Computed values

Compound  Case  Theory  Remark  Magnitude of the difference between its faces' vacuum levels [eV]
a free-standing (100) film of 8 cation layers cut from tetragonal (P42/nmc) Hf0.5Zr0.5O2  indexed on a 3.6 × 3.6 × 5.2 Å cell, Hf and Zr in alternate planes, with 1 HCl taken up on each face per 37 Å² cell  r2SCAN+rVV10  not checked against measurements; sensitive to the arrangement of H  0.00